Task: estimate the r2SCAN+rVV10 result for the reaction [C12H28NSi]* + HfCp(NMe2)3 → NMe2* + [C12H28NSi]Hf(C5H5)(NMe2)2* (HfCp(NMe2)3 = (cyclopentadienyl)tris(dimethylamido)hafnium) at a full inhibitor layer of (dimethylamino)dimethyl(octyl)silane (bound by SiMe2(nOct)(NMe2) → SiC12H28N* + ½ H2; 1.3 per nm²) on clean Cu(111) surface (1.48 nm² cell).
Answer: transition-state Bader charge of the reacting Cu atom 0.17 e and transition-state Bader charge of the reacting Hf atom 2.36 e